Simulation summary

Formula	Symmetry	System	Functional	Remark	Result
cubic ZrOS(001)	-	film thickness 8.5 Å	SevenNet-0+D3(BJ) (machine-learned potential)	-	surface energy per unit area 1.6 J m⁻²
CsCl-type SiRu(110)	-	film thickness 8.2 Å	revPBE	-	workfunction 4.8 eV
monoclinic NaLiAl$_{2}$O$_{4}$(010)	C2/m	film thickness 7.1 Å	r²SCAN	doubtful: it includes the strain energy of another functional's geometry	surface energy per unit area 2.0 J m⁻²
monoclinic Y$_{2}$Sc$_{2}$AlInN$_{6}$	Cm	-	PET-OMat-S (machine-learned potential)	-	isotropic shear modulus μ (Hill approximation) 104.3 GPa; Young's modulus (Voigt–Reuss–Hill average) 253.9 GPa; highest phonon frequency at q = 0 for the cell used in the calculation 627.4 cm^-1; formation energy referenced to the C2/m phases of Y$_{2}$Sc$_{3}$InN$_{6}$ and Y$_{2}$Al$_{3}$InN$_{6}$ 37.06 meV atom⁻¹; Poisson's ratio (Voigt–Reuss–Hill average) 0.218; aggregate compressional wave velocity V$_{P}$ 7.259 km/s
hexagonal BaTaS$_{3}$	P6$_{3}$/mmc	-	GGA-PBEsol	-	density of states within about 0.2 eV of the Fermi energy 0.290 states/eV per atom
tetragonal HfZr$_{3}$O$_{8}$	P-42m	-	GGA-PBE	-	cell parameter a 5.111 Å; c-axis lattice parameter 5.267 Å; mass per unit volume 7.001 g/cc; mean nearest-neighbour distance 2.071 Å; mean Zr–neighbor distance (4 nearest neighbors) 2.082 Å
ferroelectric LiTaO$_{3}$	R3c	neutral point defect Li$_{Ta}$, 40-atom supercell, referenced to the pure elements	PET-OMat-S+D3(BJ) (machine-learned potential)	-	E$_{form}$ 12.5 eV
monoclinic Al$_{8}$Te$_{3}$Se$_{3}$S$_{2}$	Pm	-	PBE+D3(BJ)	-	theoretical E$_{gap}$ 0.8 eV
monoclinic Ga$_{3}$NPAs(010)	Cm	film thickness 7.3 Å	r2SCAN+D3(BJ)	doubtful: it includes the strain energy of another functional's geometry	surface energy per unit area 0.9 J m⁻²
tetragonal MgHg$_{2}$	I4/mmm	-	GGA-PBE	-	density of states within about 0.4 eV of the Fermi energy 0.340 states/eV per atom
rhombohedral In$_{2}$Al$_{2}$As$_{3}$Sb	R3m	neutral point defect In$_{Sb}$, 32-atom supercell	GGA-PBE	-	total magnetic moment per cell 0.000 Bohr magnetons; maximum local spin moment 0.000 Bohr magnetons
Ge(111)	-	13.3 Å film with H-terminated surfaces	GGA-PBE	-	surface energy referenced to the bulk and molecular H$_{2}$ 0.295 J m⁻²